DFT results

* β-silicon nitride, Ti at an interstitial site, net spin 2 μB at charge 0 and 1 μB at charge -1, in a metastable form at charge 0: DD-r2SCAN (remark: one charge is never the lowest (negative U); such values missed their lab check) classical (Franck-Condon) emission energy for radiative electron capture at charge 0 1.74 eV, vertical photoionization energy for electron emission from charge state -1 3.63 eV, vertical luminescence energy for valence-band hole capture, initial defect charge -1 3.32 eV, vertical absorption energy for exciting a valence band electron to the defect at charge 0 5.21 eV